formula & space group & functional & result \\
\hline
Cd$_5$Mg$_3$S$_7$Se & #160 & PBE & mean electron effective mass 0.18 m_e \\
SnGe$_2$Se$_3$ & #164 & PBE & theoretical band gap 0.00 eV \\